Simulation summary

Crystal  Symmetry  Case  Theory  Remark  Result
Sr2ZrPbO6  P4/mmm  on the lattice of Ba2ZrPbO6  PBE  doubtful  lowest optical phonon frequency at Γ (imaginary shown as negative) -159.4 cm^-1
Al6P5As  P3m1  biaxially strained by +2% in the (0001) plane  PBEsol  -  lowest optical phonon frequency at Γ (imaginary shown as negative) 56.03 cm^-1; orientationally averaged electronic relative permittivity εr,∞ 8.610
Li3Ag5O4  C2/m  -  r2SCAN  -  lowest optical phonon frequency at Γ (imaginary shown as negative) -189.2 cm^-1
Cd3ZnS2Se2  Cmm2  -  PBEsol  -  lowest optical phonon frequency at Γ (imaginary shown as negative) 44.22 cm^-1
hexagonal WSi2  P6_222  biaxially strained by -3% in the (0001) plane  MACE-MPA-0+D3(BJ) (machine-learned potential)  -  lowest optical phonon frequency at Γ (imaginary shown as negative) 133.7 cm^-1
Ti5NbC3N3  P3m1  -  MACE-MPA-0 (machine-learned potential)  -  lowest optical phonon frequency at Γ (imaginary shown as negative) 103.2 cm^-1
alpha-Ti  -  ε_[0001] = +2.25%, uniaxial  PET-OMAD-S (machine-learned potential)  -  lowest optical phonon frequency at Γ (imaginary shown as negative) 122.0 cm^-1
TaC  F-43m  [001]–[110] shear strain: +6.75%  r2SCAN  -  lowest optical phonon frequency at Γ (imaginary shown as negative) 617.6 cm^-1
Pb2SnTiO6  Pmm2  -  PBE  -  lowest optical phonon frequency at Γ (imaginary shown as negative) 46.83 cm^-1
CsPt2S3  R-3m  -  MACE-MPA-0 (machine-learned potential)  -  lowest optical phonon frequency at Γ (imaginary shown as negative) 42.92 cm^-1
GaBAs2  R3m  biaxially strained by +2% in the (10-10) plane  PBEsol  -  lowest optical phonon frequency at Γ (imaginary shown as negative) 81.11 cm^-1
BaSrAl8  Cmmm  ε_[100] = +1.6%, uniaxial  SevenNet-0 (machine-learned potential)  -  lowest optical phonon frequency at Γ (imaginary shown as negative) 33.88 cm^-1
cuprite Cu2O  -  ε_[111] = +1.5%, uniaxial  PBEsol  -  lowest optical phonon frequency at Γ (imaginary shown as negative) 60.47 cm^-1
CdHgSSe  P3m1  biaxially strained by +2% in the (0001) plane  LDA  -  lowest optical phonon frequency at Γ (imaginary shown as negative) 29.05 cm^-1
GaTe  -  two-dimensional structure, ε_biax = +0.8% in plane  PET-OMat-S+D3(BJ) (machine-learned potential)  -  lowest optical phonon frequency at Γ (imaginary shown as negative) 40.91 cm^-1
half-Heusler TaFeSb  F-43m  ε_[110] = +1.5%, uniaxial  PBE  -  lowest optical phonon frequency at Γ (imaginary shown as negative) 169.9 cm^-1; orientationally averaged electronic relative permittivity εr,∞ 21.55; long-wavelength index of refraction (isotropic average) 4.642
TaVS2  R-3m  -  SevenNet-l3i5 (machine-learned potential)  doubtful: it relaxed to a cell whose proportions differ from the given one's by over 8%  lowest optical phonon frequency at Γ (imaginary shown as negative) -105.7 cm^-1
TiO2  P3_221  biaxially strained by +1.6% in the (0001) plane  Buckingham (force field)  -  lowest optical phonon frequency at Γ (imaginary shown as negative) 59.86 cm^-1
MgZnO2  Pmn2_1  biaxially strained by -0.8% in the (001) plane  PBE  -  lowest optical phonon frequency at Γ (imaginary shown as negative) 108.5 cm^-1; orientationally averaged electronic relative permittivity εr,∞ 3.722; long-wavelength index of refraction (isotropic average) 1.929
MnCl3  P3_212  -  rVV10  not the ground state  lowest optical phonon frequency at Γ (imaginary shown as negative) 13.95 cm^-1
TeSe  P3_221  biaxially strained by -0.8% in the (0001) plane  LDA  -  lowest optical phonon frequency at Γ (imaginary shown as negative) 44.00 cm^-1
GaB5N5As  P3m1  -  GFN1-xTB (tight binding)  -  lowest optical phonon frequency at Γ (imaginary shown as negative) -74.79 cm^-1
In2GaSbAs2  P3m1  -  PET-OMAD-S (machine-learned potential)  -  lowest optical phonon frequency at Γ (imaginary shown as negative) 36.35 cm^-1
PdZnAl6  Pmmm  -  PET-MAD-S 1.6 (machine-learned potential)  -  lowest optical phonon frequency at Γ (imaginary shown as negative) 96.19 cm^-1